First-principles data

bare, unpassivated (001) surface of the monoclinic polymorph of HfO$_2$, surface Hf atom (bonded to 5 O, and to 2 O of the adsorbate; 0.9 Å below the adsorbate-free surface's top heavy atom; one of 2 alike) beside reacted O3 (split into O2 (on Hf) and O (on Hf and O)), surface coverage 0.95 nm⁻² by HSE06 ΔSCF on r2SCAN+rVV10 geometries (remark: its lab check passed, but had no case like this; the surface is metastable, as it has a lower form; its calibration, in a metal, may not carry over; other products may be lower; less sure for a transition metal in a compound) -> binding energy E$_b$ of the hafnium 4f7/2 level with respect to the vacuum level of the surface without adsorbates (calibrated to one measured line) 22.17 eV